DFT results

Q: What does DFT-PBEsol give for a neutral missing niobium atom (v(Nb)) (site 2 of 4) in CN4Nb4W (P3m1) (40-atom supercell, referenced to the pure elements)?
A: The ΔE_f is 4.15 eV.

Q: What does DFT-r2SCAN give for a neutral missing sulfur atom (v(S)) (site 6 of 7) in Mo3ReS7Te (P3m1) (cell size N_atoms = 36)?
A: The density of states within about 0.4 eV of the Fermi energy is 0.243 states/eV per atom.